At the DFT-r2SCAN level, Be4OsGe (space group F-43m, no. 216) shows a ΔE_f of -0.18 eV/atom. At the SevenNet-0 (machine-learned potential) level, Li2YbYF8 (space group I-4) shows an elastic tensor component C44 of 27.54 GPa, a ν (Hill average) of 0.355, a polycrystalline longitudinal sound velocity of 4.800 km/s, a transverse sound velocity v_t of the polycrystalline aggregate of 2.276 km/s and a Debye temperature Θ_D from the average sound velocity of 330.3 K. According to DFT-r2SCAN, NaSnPO5 (space group C2/c) has a calculated direct gap E_g,dir of 4.078 eV. According to DFT (LDA), IrCo8 (space group I4/mmm, no. 139) (under an applied pressure of 16 GPa) has a calculated VBM–CBM gap of 0.00 eV. According to PET-OMat-S (machine-learned potential), Ir2Cu5 (space group R-3m, no. 166) has a ΔE_f of 0.05 eV/atom. At the PBEsol+U level, tetragonal perovskite BaTiO3 (remark: doubtful: it includes the strain energy of another functional's geometry) shows an energy difference ΔE with respect to the Amm2 phase of -3.19 meV/atom. According to HSE06+D3, InS (space group P63/mmc, no. 194) (under an applied pressure of 4 GPa) has a ΔV/V_0 of -10.63 %. According to DFT-PBEsol, HfZrMn4 (space group F-43m, no. 216) (all spins aligned parallel) has a magnetic moment per atom of 0.46 μB per atom. At the rMS-RPBEl level, YVNi4 (space group F-43m, no. 216) (remark: not the ground state) shows a ΔE_f of -0.21 eV/atom. At the PBEsol+D3(BJ) level, C2H16B9N (space group P21, no. 4) shows a calculated VBM–CBM gap of 3.55 eV. According to MS-B86bl, LiLuNiPb (space group F-43m) (+1.5% biaxial strain in the (001) plane) has a cell volume per atom of 17.7 Å³ per atom. At the DFT-r2SCAN level, Co3Pt3NiSn (space group Amm2) shows a cell volume per atom of 13.9 Å³ per atom.